DFT results

Formula  Space group  System  Functional  Mean distance to the nearest neighbour [Å]  Mean distance from the Bi site to its 4 nearest neighbours [Å]
Zn2Bi2O7  C2/m, monoclinic  on the lattice of Zn2V2O7  r²SCAN  1.938  1.964